DFT results

We ran LAK on r2SCAN geometries on a Zn atom (bonded to 4 O; 3.47 Å from the defect) at an O vacancy (charge +2; the missing O was bonded to 1 In, 1 Ga and 2 Zn; nearest metals Zn at 1.9 Å, Ga at 2.1 Å, Zn at 2.5 Å, In at 3.0 Å and Ga at 3.1 Å) in amorphous form of InGaZnO₄ (remark: such values missed their lab check; a learned potential made the glass) and found that its quadrupole coupling C_Q of ⁶⁷Zn is -30.8 MHz.